First-principles data

| Compound | Space group | Case | Method | Lowest zone-centre optic mode frequency (negative when imaginary) [cm-1] |
|---|---|---|---|---|
| tetragonal Cd5Ni4Pd2Zn | I4/mmm | under 4.5 GPa pressure | DFT (PBEsol) | 80.87 |